[HSE06] TiAg [P-6m2], 1:1 superlattice: density of electronic states g(E) within roughly 0.4 eV on either side of the Fermi level = 0.937 states/eV per atom
[PBEsol] V6SnGe [Pm-3]: density of electronic states g(E) within roughly 0.4 eV on either side of the Fermi level = 1.297 states/eV per atom, G_Hill = 47.90 GPa, VRH-averaged elastic modulus E = 132.4 GPa, max. Γ phonon freq. (computed cell) = 278.4 cm^-1, mixing energy relative to V3Sn and V3Ge in the Pm-3n structure = 14.66 meV atom⁻¹, Voigt-Reuss-Hill Poisson ratio ν_VRH = 0.382
[LDA] BaPbIn2N2 [Imma]: density of electronic states g(E) within roughly 0.4 eV on either side of the Fermi level = 0.299 states/eV per atom
[LAK] Sb5AlN3P3 [P3m1], in the In5AlN3P3 lattice: density of electronic states g(E) within roughly 0.4 eV on either side of the Fermi level = 0.325 states/eV per atom
[r2SCAN] ZrAgZn [P-6m2]: density of electronic states g(E) within roughly 0.4 eV on either side of the Fermi level = 0.524 states/eV per atom
[LDA (VWN)] Sc2IrCu [Immm]: density of electronic states g(E) within roughly 0.4 eV on either side of the Fermi level = 0.622 states/eV per atom
[r2SCAN] RuCo2NiSi8 [P4/mmm] (remark: doubtful): density of electronic states g(E) within roughly 0.4 eV on either side of the Fermi level = 0.315 states/eV per atom
[r2SCAN] CoRuPd2Si2 [P-4m2]: density of electronic states g(E) within roughly 0.4 eV on either side of the Fermi level = 0.554 states/eV per atom, electron spin polarization in an energy window around E_F = -50.89 %, largest single-site spin moment (m_max) = 1.617 Bohr magnetons
[r2SCAN] HfTi2V6Mn3 [Immm], under biaxial strain of -1.2% in the (001) plane: density of electronic states g(E) within roughly 0.4 eV on either side of the Fermi level = 0.979 states/eV per atom, ΔE vs. the undeformed cell = 4.234 meV atom⁻¹, average in-plane stress (tensile positive) = -4.220 GPa
[BLYP] LaSi2Sb [P4/mmm] (remark: doubtful): density of electronic states g(E) within roughly 0.4 eV on either side of the Fermi level = 0.583 states/eV per atom
[r2SCAN] TaSn3S5Te3 [Pm]: density of electronic states g(E) within roughly 0.4 eV on either side of the Fermi level = 0.222 states/eV per atom
[r2SCAN] Ga2Al3BN2As4 [Cm]: density of electronic states g(E) within roughly 0.4 eV on either side of the Fermi level = 0.066 states/eV per atom
[rVV10] NbMoV2C2 [P4mm]: density of electronic states g(E) within roughly 0.4 eV on either side of the Fermi level = 0.620 states/eV per atom
[r2SCAN+D4] Al6N4PAs [P3m1]: density of electronic states g(E) within roughly 0.4 eV on either side of the Fermi level = 0.078 states/eV per atom
[HSE03] LaTa2Ru3 [P4/mmm]: density of electronic states g(E) within roughly 0.4 eV on either side of the Fermi level = 0.482 states/eV per atom
[rMS-RPBEl] V5Cu [P2/m]: density of electronic states g(E) within roughly 0.4 eV on either side of the Fermi level = 1.152 states/eV per atom
[r2SCAN+SOC] Pt4Ge [Cmmm]: density of electronic states g(E) within roughly 0.4 eV on either side of the Fermi level = 0.571 states/eV per atom
[PBEsol] NbV4Ge [Cmmm]: density of electronic states g(E) within roughly 0.4 eV on either side of the Fermi level = 1.003 states/eV per atom, G_Hill = 45.97 GPa, VRH-averaged elastic modulus E = 127.7 GPa, max. Γ phonon freq. (computed cell) = 311.7 cm^-1, mixing energy relative to V5Ge and Nb5Ge in the Cmmm structure = 54.80 meV atom⁻¹, Voigt-Reuss-Hill Poisson ratio ν_VRH = 0.389
[SG4] AuZn [P4/nmm], in the AuAl lattice: density of electronic states g(E) within roughly 0.4 eV on either side of the Fermi level = 0.327 states/eV per atom
[PBEsol] Ti3Ta3C2N4 [P3m1], in the Ti3V3C2N4 lattice: density of electronic states g(E) within roughly 0.4 eV on either side of the Fermi level = 0.326 states/eV per atom
[PBEsol] Sn2Si [C2/m] (remark: doubtful: it relaxed to a cell whose proportions differ from the given one's by over 8%): density of electronic states g(E) within roughly 0.4 eV on either side of the Fermi level = 0.134 states/eV per atom, max. Γ phonon freq. (computed cell) = 371.9 cm^-1
[PBEsol] LiGeAs [R3m]: density of electronic states g(E) within roughly 0.4 eV on either side of the Fermi level = 0.152 states/eV per atom, max. Γ phonon freq. (computed cell) = 279.2 cm^-1
[r2SCAN+D4] BaCaN4 [C2]: density of electronic states g(E) within roughly 0.4 eV on either side of the Fermi level = 0.469 states/eV per atom
[TPSS] W2SiC [Imm2]: density of electronic states g(E) within roughly 0.4 eV on either side of the Fermi level = 0.285 states/eV per atom